According to r2SCAN, EuHP4O12 (P-1) has a mean Bader charge on europium atoms of 2.31 e, a mean Bader charge on hydrogen atoms of 0.68 e, a mean Bader charge on phosphorus atoms of 3.89 e and a mean Bader charge on oxygen atoms of -1.55 e. At the r2SCAN+rVV10 level, CsNaTcCl6 (P-31c) shows a mean Bader charge on cesium atoms of 0.90 e, a mean Bader charge on sodium atoms of 0.88 e, a mean Bader charge on technetium atoms of 1.75 e and a mean Bader charge on chlorine atoms of -0.59 e. At the r2SCAN+rVV10 level, CHF2KO4S2 (P21/c) shows a mean Bader charge on potassium atoms of 0.91 e, a mean Bader charge on hydrogen atoms of 0.18 e, a mean Bader charge on carbon atoms of -0.53 e, a mean Bader charge on sulfur atoms of 3.21 e, a mean Bader charge on oxygen atoms of -1.38 e and a mean Bader charge on fluorine atoms of -0.72 e. At the r2SCAN level, LaPd6Sn4 (P-6m2) shows a mean Bader charge on lanthanum atoms of 1.56 e, a mean Bader charge on palladium atoms of -0.53 e and a mean Bader charge on tin atoms of 0.41 e. According to r2SCAN, SmIr2B2 (Fddd) has a mean Bader charge on samarium atoms of 1.72 e, a mean Bader charge on iridium atoms of -0.93 e and a mean Bader charge on boron atoms of 0.07 e. According to r2SCAN+rVV10, BaAg2BiSb (P4/nmm) has a mean Bader charge on barium atoms of 1.32 e, a mean Bader charge on silver atoms of -0.24 e, a mean Bader charge on bismuth atoms of -0.22 e and a mean Bader charge on antimony atoms of -0.61 e. At the r2SCAN level, SrAl(PO4)2 (P-3m1) shows a mean Bader charge on strontium atoms of 1.71 e, a mean Bader charge on aluminum atoms of 2.64 e, a mean Bader charge on phosphorus atoms of 3.92 e and a mean Bader charge on oxygen atoms of -1.52 e. At the r2SCAN level, Cr4AuGaC2 (P-6m2) shows a mean Bader charge on chromium atoms of 1.10 e, a mean Bader charge on gold atoms of -0.76 e, a mean Bader charge on gallium atoms of -0.47 e and a mean Bader charge on carbon atoms of -1.59 e. According to r2SCAN, AlB2-type CaGa2 (P6/mmm) has a mean Bader charge on calcium atoms of 1.41 e and a mean Bader charge on gallium atoms of -0.70 e. At the r2SCAN level, Sr2Pt2Ga (C2/c) shows a mean Bader charge on strontium atoms of 1.34 e, a mean Bader charge on platinum atoms of -1.34 e and a mean Bader charge on gallium atoms of -0.01 e. At the r2SCAN level, La3S5 (P63/mcm) shows a mean Bader charge on lanthanum atoms of 1.91 e and a mean Bader charge on sulfur atoms of -1.15 e. At the r2SCAN level, K3Yb(PO4)2 (C2/m) shows a mean Bader charge on potassium atoms of 0.87 e, a mean Bader charge on ytterbium atoms of 2.25 e, a mean Bader charge on phosphorus atoms of 3.86 e and a mean Bader charge on oxygen atoms of -1.57 e. At the r2SCAN level, TlLa(SeO3)2 (C2/c) shows a mean Bader charge on thallium atoms of 0.82 e, a mean Bader charge on lanthanum atoms of 2.28 e, a mean Bader charge on selenium atoms of 2.01 e and a mean Bader charge on oxygen atoms of -1.19 e. At the r2SCAN+rVV10 level, In3Ga2Bi4 (C2/m) shows a mean Bader charge on indium atoms of 0.27 e, a mean Bader charge on gallium atoms of 0.08 e and a mean Bader charge on bismuth atoms of -0.24 e. According to r2SCAN, Y3Rh2AuZn3 (P-62m) has a mean Bader charge on yttrium atoms of 1.67 e, a mean Bader charge on rhodium atoms of -1.67 e, a mean Bader charge on gold atoms of -1.34 e and a mean Bader charge on zinc atoms of -0.12 e. According to r2SCAN, Fe3Sb (Fm-3m) has a mean Bader charge on iron atoms of 0.09 e and a mean Bader charge on antimony atoms of -0.26 e.